When InAuZn₂Te₄ (I4̄, #82) is calculated with perturbation theory (r²SCAN), the AMSET input high-frequency relative permittivity is 10.5. When UPb₂BaRb₂O₉ (P3̄c1, #165) (temperature: 900, bands: hse06, carriers: electrons, doping: 19) is calculated with perturbation theory (r²SCAN), the AMSET input high-frequency relative permittivity is 5.8. We ran perturbation theory (r²SCAN+U) on Mg6NiO8 (Fm-3m) and found that its AMSET input high-frequency relative permittivity is 3.7. We ran perturbation theory (r²SCAN) on CdAs₄ (P4₁2₁2, #92) (temperature: 300, bands: hse06, carriers: holes, doping: 19) and found that its AMSET input high-frequency relative permittivity is 15.0. When ZnCdSbAs (Pca2₁, #29) is calculated with perturbation theory (r²SCAN), the AMSET input high-frequency relative permittivity is 20.9. When Mg₃BN₃ (P4/mmm, #123) is calculated with perturbation theory (r²SCAN), the AMSET input high-frequency relative permittivity is 4.7. When HgAs₂ (Pna2₁, #33) (temperature: 600, bands: hse06, carriers: electrons, doping: 19) is calculated with perturbation theory (r²SCAN), the AMSET input high-frequency relative permittivity is 15.0. We ran perturbation theory (r²SCAN) on HfCuTlS₃ (Cmcm, #63) (temperature: 900, bands: hse06, carriers: holes, doping: 19) and found that its AMSET input high-frequency relative permittivity is 8.7.